| formula | space group | system | method | remark | CBM effective mass [m₀] |
|---|---|---|---|---|---|
| B4N3P | Cm, monoclinic | -0.75% equibiaxial strain in (001) | PBE | - | 0.43 |
| GeSi2 | C2/m, monoclinic | +3% strain applied along the [100] axis | LDA | doubtful: the gap is so narrow that the bands may be inverted | 0.21 |